amorphous In-Ga-Zn oxide (In:Ga:Zn = 5:1:3), In atom (neighbours O at 2.05, 2.11, 2.13, 2.14 and 2.28 Å; nearest metal Zn at 3.13 Å), defect-free, quenched sample 3 by r²SCAN (remark: not checked against measurements; a learned potential made the glass) => ΔEB(In 1s, initial state) with respect to the pristine-film In average -0.13 eV
amorphous In-Ga-Zn-O (In:Ga:Zn = 10:1:1), In atom (with a share of the trapped electrons; neighbours O at 2.11, 2.11, 2.14 and 2.33 Å; nearest metal In at 3.01 Å; 2.08 Å from the defect) at an O vacancy (charge 0; the missing O was bonded to 4 In; nearest metals In at 1.9 Å, In at 2.1 Å, In at 2.3 Å, In at 2.3 Å and In at 3.4 Å) by r²SCAN (remark: not checked against measurements; a learned potential made the glass; with the core hole its sign may differ) => ΔEB(In 1s, initial state) with respect to the pristine-film In average 0.39 eV, change in the atom's initial-state In 1s binding energy on introducing the defect 0.30 eV
amorphous In-Zn oxide (In:Zn = 1:2), In atom (bonded to 5 O; 2.62 Å from the defect) at an O vacancy (charge +2; the missing O was bonded to 3 In and 2 Zn; nearest metals Zn at 2.2 Å, In at 2.4 Å, In at 2.4 Å, Zn at 2.4 Å and In at 2.6 Å) by r²SCAN (remark: not checked against measurements; a learned potential made the glass; without the cell's charged background, about 0.2 eV higher per unit of positive charge; with the core hole its sign may differ) => ΔEB(In 1s, initial state) with respect to the pristine-film In average 0.53 eV, change in the atom's initial-state In 1s binding energy on introducing the defect 0.30 eV
amorphous phase of InGaZnO4 (270 K/ps quench), In atom (with a share of the trapped electrons; neighbours O at 2.12, 2.15, 2.30 and 2.31 Å; nearest metal Zn at 2.66 Å; 1.88 Å from the defect) at an O vacancy holding one H (charge -1; as H on metal; the missing O was bonded to 2 In, 1 Ga and 1 Zn; nearest metals In at 1.9 Å, Ga at 1.9 Å, Zn at 2.0 Å, In at 2.7 Å and Ga at 3.6 Å) by r²SCAN (remark: not checked against measurements; a learned potential made the glass; it may ionize in a larger cell; metals trap two of the electrons, and in HSE06 such forms are almost never as stable as charge +1; without the cell's charged background, about 0.2 eV higher per unit of positive charge; with the core hole its sign may differ) => ΔEB(In 1s, initial state) with respect to the pristine-film In average -0.26 eV, change in the atom's initial-state In 1s binding energy on introducing the defect -0.30 eV
In2O3 with an amorphous structure, In atom (bonded to 5 O; 3.65 Å from the defect) at an O vacancy (charge +2; the missing O was bonded to 3 In; nearest metals In at 2.1 Å, In at 2.1 Å, In at 2.3 Å, In at 3.5 Å and In at 3.6 Å) by r²SCAN (remark: not checked against measurements; a learned potential made the glass; includes a lasting rearrangement of the glass; without the cell's charged background, about 0.2 eV higher per unit of positive charge; with the core hole its sign may differ) => ΔEB(In 1s, initial state) with respect to the pristine-film In average 0.71 eV, change in the atom's initial-state In 1s binding energy on introducing the defect 0.28 eV
amorphous In-Ga-Zn oxide (In:Ga:Zn = 2:1:1), In atom (bonded to 6 O; 3.85 Å from the defect) at interstitial H (charge -1; as H on metal; nearest metals Zn at 1.6 Å, In at 2.0 Å, In at 2.4 Å, Zn at 2.8 Å and Ga at 3.7 Å) by r²SCAN (remark: not checked against measurements; a learned potential made the glass; usually not the lowest form at this charge; includes a lasting rearrangement of the glass; without the cell's charged background, about 0.2 eV higher per unit of positive charge; with the core hole its sign may differ) => ΔEB(In 1s, initial state) with respect to the pristine-film In average 0.10 eV, change in the atom's initial-state In 1s binding energy on introducing the defect -0.15 eV
amorphous In-Ga-Zn-O (In:Ga:Zn = 1:1:4), In atom (bonded to 6 O; 3.53 Å from the defect) at an O vacancy holding two H (charge +2; as one H on metal and a hydroxyl; the missing O was bonded to 1 In and 3 Zn; nearest metals Zn at 1.9 Å, Zn at 2.0 Å, Zn at 2.4 Å, In at 2.6 Å and Ga at 3.1 Å) by r²SCAN (remark: not checked against measurements; a learned potential made the glass; without the cell's charged background, about 0.2 eV higher per unit of positive charge; with the core hole its sign may differ) => ΔEB(In 1s, initial state) with respect to the pristine-film In average -0.42 eV, change in the atom's initial-state In 1s binding energy on introducing the defect 0.15 eV
amorphous oxide of In and Zn in the atomic ratio 1:1, In atom (bonded to 6 O; 3.59 Å from the defect) at an O vacancy holding two H (charge 0; as two H on metals; the missing O was bonded to 2 In and 1 Zn; nearest metals Zn at 1.9 Å, In at 2.0 Å, In at 2.1 Å, In at 3.1 Å and In at 3.4 Å) by r²SCAN (remark: not checked against measurements; a learned potential made the glass; includes a lasting rearrangement of the glass; with the core hole its sign may differ) => ΔEB(In 1s, initial state) with respect to the pristine-film In average -0.07 eV, change in the atom's initial-state In 1s binding energy on introducing the defect 0.22 eV
amorphous In-Ga-Zn-O (In:Ga:Zn = 4:2:3), In atom (bonded to 6 O; 3.13 Å from the defect) at an O vacancy holding two H (charge +2; as one H on metal and a hydroxyl; the missing O was bonded to 3 In; nearest metals In at 2.1 Å, In at 2.5 Å, Zn at 2.8 Å, In at 2.9 Å and Zn at 3.4 Å) by r²SCAN (remark: not checked against measurements; a learned potential made the glass; without the cell's charged background, about 0.2 eV higher per unit of positive charge; with the core hole its sign may differ) => ΔEB(In 1s, initial state) with respect to the pristine-film In average -0.46 eV, change in the atom's initial-state In 1s binding energy on introducing the defect -0.13 eV
amorphous In-Ga-Zn-O (In:Ga:Zn = 4:1:1), In atom (bonded to 5 O; to 4 O without the defect; 3.41 Å from the defect) at interstitial H (charge -1; as a hydroxyl; nearest metals Zn at 2.5 Å, In at 2.8 Å, In at 2.8 Å, Ga at 3.0 Å and Ga at 3.1 Å) by r²SCAN (remark: not checked against measurements; a learned potential made the glass; it may ionize in a larger cell; metals trap two of the electrons, and in HSE06 such forms are almost never as stable as charge +1; without the cell's charged background, about 0.2 eV higher per unit of positive charge; with the core hole its sign may differ) => ΔEB(In 1s, initial state) with respect to the pristine-film In average -0.04 eV, change in the atom's initial-state In 1s binding energy on introducing the defect 0.00 eV
amorphous oxide of In and Ga in the atomic ratio 3:1, In atom (with a share of the trapped electrons; neighbours O at 2.13, 2.21, 2.27 and 2.27 Å; nearest metal In at 2.72 Å; 5.64 Å from the defect) at interstitial H (charge -1; as a hydroxyl; nearest metals In at 2.6 Å, In at 2.6 Å, In at 2.6 Å, In at 2.8 Å and In at 3.1 Å) by r²SCAN (remark: not checked against measurements; a learned potential made the glass; it may ionize in a larger cell; metals trap two of the electrons, and in HSE06 such forms are almost never as stable as charge +1; includes a lasting rearrangement of the glass; without the cell's charged background, about 0.2 eV higher per unit of positive charge; with the core hole its sign may differ) => ΔEB(In 1s, initial state) with respect to the pristine-film In average 0.03 eV, change in the atom's initial-state In 1s binding energy on introducing the defect 0.06 eV
amorphous In-Ga-Zn-O (In:Ga:Zn = 1:3:2), In atom (bonded to 6 O; 3.92 Å from the defect) at interstitial H (charge +1; as a hydroxyl; nearest metals Ga at 2.5 Å, Zn at 2.7 Å, In at 2.8 Å, Ga at 3.4 Å and Ga at 3.4 Å) by r²SCAN (remark: not checked against measurements; a learned potential made the glass; without the cell's charged background, about 0.2 eV higher per unit of positive charge; with the core hole its sign may differ) => ΔEB(In 1s, initial state) with respect to the pristine-film In average -0.11 eV, change in the atom's initial-state In 1s binding energy on introducing the defect -0.26 eV